Crystal  Symmetry  System  Method  Remark  Result
unfunctionalized RuO2(110)  -  ordered monolayer of the alcohol C12H26O (R-OH → RO* + H*, R = dodecyl, H* on a surface anion)  BEEF-vdW on rev-vdW-DF2 geometries  not checked against measurements; r2SCAN+rVV10's magnetism here may be an artefact; a small difference, which magnifies errors; at one density or more, protons moved, so the layer isn't quite the equation's product; at one density or more, without spin, though the layer may be magnetic  reaction energy ΔEr per molecule inserted into the monolayer (from 3.40 to 5.10 molecules/nm², negative if downhill) -1.5 eV
sinoite (Si2N2O)  -  Co_Si center, charge 0, spin 5/2, about C1 symmetry, nucleus: Si with 1 O at 1.60 Å and 3 N at 1.72 to 1.73 Å, 3.21 Å from the atom with the most spin  HSE06  -  Voronoi spin population of the atom 0.013 electrons; net s-electron spin within the atom's projector augmented-wave sphere 0.002 electrons; site-projected net spin of p character (PAW sphere) 0.006 electrons; d-projected spin magnetization within the atom's PAW sphere 0.007 electrons
single N atom inserted into amorphous Mo2C  -  one cell, ground-state site, nearest neighbors Mo at 2.06, 2.10, 2.11, 2.13, 2.13 and 2.24 Å  r²SCAN  a learned potential made the glass  Bader atomic charge q(N) -1.51 e; N partial volume (approx.) 5.1 Å^3; Δr_max over all host atoms (found for Mo) 0.23 Å
monoclinic HfO2(001) on amorphous SiO2  -  Hf atom (bonded to 6 O at 1.95 to 2.33 Å; 2.2 Å from the defect's centre; 1.1 Å into the monoclinic HfO2 from the interface) at an O vacancy (charge +1; spin moment 1 μB; 0.8 Å into the monoclinic HfO2 from the interface) in a stack  PBEsol ΔSCF on HSE06 geometries  atoms' shifts narrowly missed their lab check; one small model of the interface; includes a move of the unpaired electrons, which photoemission may not show; the frozen core made Hf's shifts 21% too large in test molecules  Hf 4f chemical shift due to final-state effects, relative to the same atom in the defect-free system -0.44 eV
17.7 O per nm² adsorbed on fully H-capped Ge(110) (one H on every topmost Ge)  -  reaction O(g) → O(surface), A = 1.36 nm² per surface cell  rev-vdW-DF2//r2SCAN+rVV10  r2SCAN+rVV10 missed its lab check on metals; a rebuilt layer, which a real surface needn't reach  cumulative average reaction energy up to this coverage, starting from zero -5.70 eV
LuSi  Cmcm  antisite disorder, long-range order parameter 0.75, where 1 is ordered and 0 random, atoms at rest, averaged over directions  LDA + Kubo-Greenwood on PBEsol geometries  not checked against measurements; the lattice partly rebuilt itself on relaxing; a cell changed shape, which a film might not allow; not fully relaxed  residual resistivity ρ0 191 μΩ·cm
GaN(0001), with three F for every four top Ga atoms, after replacing 3.8 N per nm² by 3 F each  -  reaction N(surface) + 3/2 F2(g) → 3 F(surface) + 1/2 N2(g), 1.05 nm² cell  rev-vdW-DF2//r2SCAN+rVV10  not checked against measurements; a rebuilt layer, which a real surface needn't reach; the polar slab has an unscreened field  cumulative average reaction energy up to this coverage, starting from zero -9.51 eV
a-InZnO (In:Zn = 1:3)  -  H atom (neighbours Zn at 1.58 Å (which has 2 O), Zn at 2.07 Å (5 O); nearest O at 2.47 and 2.55 Å) at an O vacancy holding one H (charge -1; as H on metal; the missing O was bonded to 1 In and 3 Zn; nearest metals Zn at 1.3 Å, In at 2.0 Å, Zn at 2.1 Å, Zn at 2.3 Å and Zn at 3.1 Å)  LAK on r2SCAN geometries  such values missed their lab check, which had only other elements; a learned potential made the glass; it may ionize in a larger cell; metals trap two of the electrons, and in HSE06 such forms are almost never as stable as charge +1  ²H quadrupole coupling C_Q (eQV_zz/h) 0.060 MHz; EFG tensor asymmetry 0.12
2H-AlN  -  Zr_Al-N_i, charge 0, atom: N with 1 N at 1.48 Å, 2 Al at 1.78 to 1.91 Å and 1 Zr at 2.08 Å, part of the defect  r2SCAN ΔSCF  such values missed their lab check  binding-energy shift of the N 1s photoemission peak from its position in the defect-free material 0.16 eV; N 1s BE shift due to initial-state effects, relative to the perfect lattice 0.27 eV; core-hole screening component of the nitrogen 1s XPS chemical shift vs. the defect-free crystal -0.11 eV
hydroxylated MgO(111), with 13.1 bridging OH per nm²  -  reaction O-H* + SiH3(NiPr2) → O-SiH3* + HNiPr2 (first ligand exchange), 0.91 nm² cell  transition-state theory on r2SCAN+rVV10  this method missed its lab check on barriers; a higher saddle may lie on the way; a lower path may exist  base-10 logarithm of the forward reaction rate constant (s⁻¹) from the adsorbed complex at 100 °C 1.3; base-10 logarithm of the forward reaction rate constant (s⁻¹) from the adsorbed complex at 200 °C 3.4; base-10 logarithm of the forward reaction rate constant (s⁻¹) from the adsorbed complex at 300 °C 4.8; base-10 logarithm of the forward reaction rate constant (s⁻¹) from the adsorbed complex at 400 °C 5.7
chd adsorbed on Rh(111) precovered with 7.9 CO per nm²  -  1.01 nm² cell, chd: 1,3-cyclohexadiene  rev-vdW-DF2  this method missed its lab check on clean surfaces  adsorption energy, with more negative values meaning stronger binding -1.78 eV; coverage-induced change in adsorption energy from the clean surface (positive if weaker) 0.62 eV
amorphous SiO2 with 1.4 free OH per nm²  -  reaction Si(hfac)3* + Hhfac(g) → Si(hfac)4* + H* (on O) at a top Si atom (originally bonded to 4 O), 1.45 nm² cell  HSE06-D3(BJ)//r2SCAN+rVV10  not checked against measurements; a state is an ion pair, not a neutral adsorbed molecule; a state may be metastable; another Si also takes a fifth neighbour, which the equation doesn't show; crowded by its periodic images; one patch of a glass that a learned potential made; the site is in a strained three-membered ring; the surface is metastable, as it has a lower form  reaction energy of the ligand's uptake 0.30 eV
Al0.5Ga0.5N(0001) otherwise covered with H  -  reaction NH2* + H* → NH3(g) (recombinative desorption) at two neighbouring top atoms (Ga-NH2 and Ga-H), three-quarter H coverage of the outermost atoms, 1.02 nm² cell  HSE06-D3(BJ)//r2SCAN+rVV10  not checked against measurements; one random arrangement of the alloy; the surface rearranged as it relaxed  desorption energy of the gaseous byproduct 1.93 eV
amorphous InGaZnO_x (In/Ga/Zn molar ratio 1/3/6)  -  O atom (bonded to 2 In and 2 Zn at 1.97 to 2.12 Å), undefected host, quenched structure no. 6  r²SCAN  such values missed their lab check; a learned potential made the glass  ¹⁷O quadrupolar coupling constant C_Q -2.77 MHz; EFG tensor asymmetry 0.65
GaN (P63mc) with Sb on 2.78% of the N sites (1.2×10²¹ cm⁻³)  -  periodic array of neutral dopants, at the undoped r2SCAN lattice, no spin-orbit coupling  TASK on r2SCAN geometries  not checked against measurements  EV(doped) − EV(undoped) with the host cores aligned -0.158 eV; unfolded spectral weight of the valence band maximum 76 %; VBM weight on Sb 1.7 %; shift of the conduction band minimum on doping, referenced to the host atomic cores 0.024 eV; spectral weight PKm(k) of the conduction band edge state 92 %; projection of the CBM state onto Sb 0.9 %
C  Fd-3m  Ca_C center, neutral charge state, defect density 1×10²⁰ cm⁻³  PBEsol (partly with r2SCAN force constants) + T-matrix and Boltzmann transport  the same calculation in r2SCAN missed its lab check; rough, as its electronic state depends on the k-points; the force constants are rough; sensitive to a small gap between the defect's levels  phonon thermal conductivity degradation (T = 300 K) 80 %; increase in inverse thermal conductivity at 300 K 1.7 m K/kW
Ru(0001) surface with a (2×2) overlayer of O in hcp hollows at 0.25 ML coverage  -  band of the C-C stretch of CH bonded to two C and Ru (mixed with the bend of CH bonded to two C and Ru; the highest in wavenumber of 4 such; 2 modes per cell) at the reacting site after the step RuCp2 → Ru(C5H5)* + C5H5*, A_cell = 1.0 nm²  GGA-PBEsol  such values missed their lab check in r2SCAN+rVV10; the product may have lower forms  intensity-weighted band center in the harmonic approximation 1353 cm^-1
wurtzite ZnO  -  N_O center, charge state q = 0, spin S = 1/2, defect density 1×10²⁰ cm⁻³  r2SCAN + T-matrix and Boltzmann transport  this method missed its lab check; leaves out scattering by the defect's spin or reorientation; the change in the bonds probably reaches beyond the atoms calculated; the longest shear waves are probably too slow  mode-averaged phonon-defect scattering rate at 0.5 THz with only the interatomic force constants (IFCs) perturbed 0.049 ns⁻¹; mode-averaged phonon-defect scattering rate at 1 THz with only the interatomic force constants (IFCs) perturbed 0.56 ns⁻¹
cubic Y2O3  -  Al_Y-Si_Y, charge state +1, on the Y site with 6 O neighbors at 2.28 Å and the Y site with 6 O neighbors at 2.25–2.33 Å  r²SCAN  such values missed their lab check, which had only other elements  initial-state Y 3d core-level shift ΔEB with respect to the perfect crystal for the atom at 2.7 Å from the defect centre 0.45 eV; initial-state Y 3d core-level shift ΔEB with respect to the perfect crystal for the atom at 3.0 Å from the defect centre 0.47 eV; initial-state Y 3d core-level shift ΔEB with respect to the perfect crystal for the atom at 3.1 Å from the defect centre 0.46 eV; initial-state Y 3d core-level shift ΔEB with respect to the perfect crystal for the atom at 3.6 Å from the defect centre 0.56 eV; initial-state ΔEB(Y 3d), defective minus perfect crystal, for a single atom 4.6 Å from the defect centre (lower signed value of 2 site types there) 0.22 eV; Y 3d BE shift vs. defect-free bulk in the initial-state approximation (single atom 4.6 Å from the defect centre, higher-valued of 2 environments at this distance) 0.29 eV
ZB InP  -  N_P-P_In, charge 0, C3v symmetry, local vibrational mode: the 7th highest of 7 found about its light atoms, shared by the defect's P and N, in a phonon gap  r²SCAN  further local modes may be missing  KE(defect P)/KE(mode) 0.53; KE(defect N)/KE(mode) 0.12; max. E_kin(atom)/E_kin(mode) among the 3 P atoms at 2.28 Å from the defect P 0.06; weight in the mode's kinetic energy distribution (KED) of a single P at 2.28 Å from the defect P, 2nd highest of 3 such atoms 0.05; KE_atom/KE_mode for P at 2.28 Å from the defect P (rank 3 of 3 such atoms, largest share first) 0.05; angular deviation from ⟨111⟩ of the motion of the phosphorus atom in the defect 3 °
(0001) surface of fluorinated α-Al2O3, 10.2 F atoms/nm²  -  reaction Al* + 3 F* + 3 NH3(g) → Al vacancy + Al(NH2)3(g) + 3 HF(g) at a top Al atom (originally bonded to 3 F and 3 O), 1.37 nm² supercell with the surface rebuilt  RPBE//r2SCAN+rVV10  r2SCAN+rVV10 missed its lab check on which materials etch; the surface has many rebuilt forms, and lower ones may exist  ΔE_overall per atom removed 5.79 eV
the reaction CH3CH* → CH3* + CH* on Si/Ti-terminated Ti5Si3(0001)  -  -  r2SCAN+rVV10//rev-vdW-DF2  the same calculation in rev-vdW-DF2 missed its lab check; run without spin, with rev-vdW-DF2's change with spin added; the program warned about an electronic state  activation barrier relative to the adsorbed reactant 1.21 eV
aqueous-phase [Mo(C2H4NO2)(H2O)4]2+  -  octahedral, quartet, ligand bound by 1 amine N and 1 carboxyl O; ligand, in any protonation state: glycinate  ωB97M-V/SMD//B3LYP-D4 with no outer waters  -  partial charge on Mo from IAO population analysis 1.52 e; q_IAO(gly) -0.36 e; average IAO charge per water ligand 0.21 e; max q_IAO(H) 0.451 e; net spin population (α − β) on Mo 2.89
hexagonal La2O3  -  Ti_La center, charge +2, spin 1/2, about Cs symmetry, nucleus: La with 7 O at 2.33 to 2.76 Å, 2.76 Å from the atom with the most spin, mean of 2 alike  PBEsol on HSE06 geometries  -  Voronoi spin population of the atom -0.004 electrons
monoclinic HfO2  -  Al_Hf-Cu_i, in the q = +2 charge state  r²SCAN  -  net Bader charge of one oxygen atom located 3.7 Å from the centre of the defect -1.36 e; net Bader charge of one hafnium atom located 3.9 Å from the centre of the defect 2.62 e; net Bader charge of one hafnium atom located 4.3 Å from the centre of the defect 2.67 e; net Bader charge of one oxygen atom located 5.5 Å from the centre of the defect -1.34 e
zinc blende Al0.67Sc0.33N:As with As on 2.08% of anion sites  -  0 GPa, Al32Sc16N47As quasirandom supercell, single configuration  r2SCAN+rVV10  -  mean Bader charge on Al atoms 2.48 e; mean Bader charge on Sc atoms 1.87 e; mean Bader charge on N atoms -2.27 e; mean Bader charge on As atoms -2.27 e
the gas-phase protolysis GeH(OCH3)3 + CH3OH → Ge(OCH3)4 + H2  -  -  transition-state theory with Eckart tunneling on ωB97M-V//ωB97X-D3(BJ)  this method missed its lab check on rates  log10 of the ratio of reaction rate to collision rate at 100 °C in the high-pressure limit -24.0; log10 of the ratio of reaction rate to collision rate at 200 °C in the high-pressure limit -20.3; log10 of the ratio of reaction rate to collision rate at 300 °C in the high-pressure limit -17.8; log10 of the ratio of reaction rate to collision rate at 400 °C in the high-pressure limit -16.0
near-interface Si_C defect in Al2O3/4H-SiC(0001)  -  Al2O3/4H-SiC(000-1) (C face) interface 2, site in the 4H-SiC 3.2 Å from the interface, 4 Si neighbours  TASK  one site in one model; the same calculation in HSE06 missed its lab check  effective correlation energy U for defect charge q = +1 0.45 eV; effective correlation energy U for defect charge q = 0 2.21 eV; effective correlation energy U for defect charge q = -1 -0.65 eV
c-Si  -  Te_Si-O_i, N↑ − N↓ equivalent to 0 μB at q = +2 and 1 μB at q = +1  r²SCAN  this method missed its lab check  double donor level (+/2+) above Ev 0.43 eV; double donor level (+/2+) below Ec 0.34 eV
bare Mo(110)  -  band of the scissor of CH2 bonded to C and three Mo (one mode per cell) at the reacting site before the step Et* → CH2=CH2* + H* (earlier: Et is adsorbed alone), 1.1 nm² cell  rev-vdW-DF2  not checked against measurements  IR intensity per cell with the field normal to the surface 1.3 km/mol
otherwise clean GaP(110)  -  reaction Al(CH3)2* → AlCH3* + CH3* (decomposition of an adsorbed fragment; the group's CH3 moves to a surface Ga atom that is bonded to its site, and its Al atom bonds to a surface P atom that is two bonds from its site) at two bonded surface atoms (Ga-CH3 and P-Al(CH3)2), 1.25 nm² cell  HSE06-D3(BJ)//r2SCAN+rVV10  not checked against measurements; the initial surface has a lower form; the surface rearranged as it relaxed  ΔE_rxn (product minus reactant energy) 0.01 eV
Ta  Im-3m  substitutional Au on the Ta site at the 1/2⟨111⟩ edge dislocation, 1/2⟨111⟩(110) slip system, dislocation line along ⟨112⟩, one defect every 8.0 Å along the dislocation  GGA-PBEsol  -  nearest-neighbor distance of Au at the dislocation core 2.63 Å; q_Löwdin(Au) at the dislocation core 0.74 e; distance from the dislocation core center to the most stable site 0.8 Å; ΔV/V (Voronoi) of its most favorable site in the clean core -2.7 %